{"formula": "gas-phase reaction MoOF4 + SiH3NHSiH3 → MoO(N(SiH3)2)F3 + HF", "case": "second reactant: a molecular model of an imide bridge; surface modeled: silicon nitride", "xc": "r²SCAN-D4//ωB97X-D3(BJ)", "remark": "not checked against measurements", "reaction enthalpy at 298 K [kJ/mol]": 37.2}
{"formula": "MgCp2 adsorbed on θ-TaN(0001), with a full layer of NH in the places of the next N", "case": "coverage 1.12 per nm², intact", "xc": "r²SCAN+rVV10", "remark": "an idealized termination", "deformation energy of the surface [eV]": 0.02, "deformation energy of the adsorbate [eV]": 0.01, "interaction energy of the deformed adsorbate and surface [eV]": -0.61, "nonlocal dispersion term of the adsorption energy [eV]": -0.48}